Simulation summary

Within HSE06, a neutral Al-on-In antisite (site 1 of 3) in In3Ga3AlSb7 [P1] (28-atom cell) is found to have a calculated largest gap near E_F of 0.713 eV and a calculated HOMO-LUMO energy gap ΔE_HL of 0.713 eV.
The (10-10) surface of Zr2CuZn6 [P-3m1] (9.3 Å film) was studied in GGA-PBEsol, where its average DOS within approximately ±0.2 eV of the Fermi level equals 0.624 states/eV per atom.
An atomically thin sheet of Hf2Pt2S3Se5 [Cm] (1 layer) was studied in rVV10, where its cleavage energy equals 0.44 J/m².
Within HSE06, the (010) surface of Rb2PdO2 [Cmc21] (22.3 Å film) is found to have an average nearest-neighbor distance of 2.324 Å, a distance between the top and bottom atomic planes of the slab of 20.95 Å and a shortest interatomic contact of 2.043 Å.
Within MS-PBEl, Bi substituting for Sn (site 2 of 3) in La2Pt3AgSn4 [P-4m2] (1 in 16) is found to have an average DOS within approximately ±0.4 eV of the Fermi level of 0.452 states/eV per atom.
Within HSE06, a Hf-on-Zn substitution (Hf_{Zn}) in chalcopyrite zinc silicon arsenide (25% Hf) (remark: doubtful: the run may have ended in a false, metastable or unconverged electronic or spin state) is found to have a net spin magnetic moment per cell of 0.250 μ_B and a largest local spin magnetic moment μ_spin of 0.026 μ_B.
Zr2AuC (100) [Cmcm] (6.5 Å film) was studied in GGA-PBEsol, where its average DOS within approximately ±0.2 eV of the Fermi level equals 0.623 states/eV per atom.
A neutral Bi antisite on the In site (Bi_{In}) in MgInBi [F-43m] (24-atom cell, from the pure elements) was studied in HSE06 (remark: doubtful: it includes the strain energy of another functional's geometry), where its E_f equals 0.68 eV.
Mg3YZn3 (0001) [P63/m] (11.4 Å film) was studied in N12-SX, where its average DOS within approximately ±0.2 eV of the Fermi level equals 0.406 states/eV per atom.
Within PET-OMat-S (machine-learned potential), a neutral Ni vacancy (13-fold site) in Ni3Au4 [I4/mmm] (35-atom cell, Ni-rich) is found to have an E_f of 0.65 eV.
Pd2AuCu2 [Cmcm] was studied in r²SCAN, where its average DOS within approximately ±0.4 eV of the Fermi level equals 0.503 states/eV per atom, its G_H equals 41.56 GPa, its VRH-averaged elastic modulus E equals 115.2 GPa, its polycrystalline Poisson's ratio ν (Hill average) equals 0.386, its longitudinal sound speed in the polycrystalline material equals 4.206 km/s and its transverse elastic wave velocity in the polycrystal equals 1.810 km/s.
The (11-20) surface of LaPtBi [P63mc] (7.1 Å film) was studied in r2SCAN+SOC (remark: doubtful: it includes the strain energy of another functional's geometry), where its surface energy σ equals 0.96 J/m².